- CaPb3Ge2O8 (C2): HSE06 calculated bandgap energy 4.02 eV
- RbMnSb (P4/nmm, No. 129): vdW-DF-C09 calculated bandgap energy 0.65 eV
- YPd2Sb (Fm-3m, No. 225): GW (G0W0@PBEsol) calculated bandgap energy 0.00 eV
- Hf3ZrO8 (P-4m2), -3% biaxial strain in the (001) plane, other dimensions held: HSE06@PBE calculated bandgap energy 6.39 eV